[HISS] interstitial O near the interface of amorphous HfO2 on monolayer WS2, 0.1 Å into the monolayer WS2 from interface 1, bonded to 1 S at charge 0, bonded to 1 H + 1 Hf at charge -2 (remark: one site in one model; a metastable level in HSE06; its depth differs with its charge; the same calculation in HSE06 missed its lab check): CTL (0/-1) referenced to the VBM of single-layer WS₂ = 2.12 eV